Simulation summary

Crystal, Symmetry, System, Theory, Result
AlO6RuSr2, Fm-3m, -, r2SCAN, distance to the convex hull 0.0 meV atom⁻¹; E_coh per atom 5.67 eV per atom; theoretical density 5.82 g/cm³
TiP2S6, Fdd2, at 600 K, r2SCAN, phonon thermal conductivity 1.3 W/m·K; κL (isotopically pure) 1.3 W/m·K; polycrystalline lattice thermal conductivity (100 nm grain size) 1.1 W/m·K; phonon thermal diffusivity 0.87 mm²/s; CV/V 1.50 MJ/(m³ K); anharmonic phonon line width in % of frequency (heat-capacity-weighted average) 3.3